{"compound": "unsupported (011) nanosheet comprising 8 cationic layers of m-HfO2 (P21/c)", "system": "1×2 cell, bare", "method": "r²SCAN+rVV10", "remark": "not checked against measurements; the k-mesh can miss a band edge", "energy from the valence band maximum to the vacuum level (average of both surfaces) [eV]": 6.35, "electron affinity χ (two-surface average) [eV]": 1.85, "calculated band-gap energy (counting any surface states) [eV]": 4.5}
{"compound": "slab model of the tetragonal Hf0.5Zr0.5O2 (110) surface (P42/nmc, free-standing, 6 cation layers)", "system": "indexed on a 3.6 × 3.6 × 5.2 Å cell, Hf and Zr in alternate planes, with 2 HF taken up on each face per 26 Å² cell", "method": "HSE06 on r²SCAN+rVV10 geometries", "remark": "not checked against measurements; it may have no barrier to the lower form; sensitive to the arrangement of H; only metastable; the k-mesh can miss a band edge", "energy from the valence band maximum to the vacuum level (average of both surfaces) [eV]": 8.28, "electron affinity χ (two-surface average) [eV]": 2.17, "calculated band-gap energy (counting any surface states) [eV]": 6.1}
{"compound": "a free-standing (110) film of 4 cation layers cut from tetragonal (P42/nmc) ZrO2", "system": "indexed on a 3.6 × 3.6 × 5.2 Å cell, bare, held to its symmetry", "method": "one-shot HSE06 on r²SCAN+rVV10 orbitals and geometries", "remark": "this method missed its lab check; keeps its phase only while its symmetry is held; the k-mesh can miss a band edge", "bulk-referenced ionization potential (average of the two surfaces) [eV]": 8.89}
{"compound": "freestanding (11-20)-oriented film of wurtzite ZnO (P63mc, 10 cation layers thick)", "system": "in-plane lattice relaxed, with areas as cut, bare", "method": "r²SCAN+rVV10", "remark": "not checked against measurements; the k-mesh can miss a band edge", "energy from the valence band maximum to the vacuum level (average of both surfaces) [eV]": 6.26, "electron affinity χ (two-surface average) [eV]": 4.82, "calculated band-gap energy (counting any surface states) [eV]": 1.4}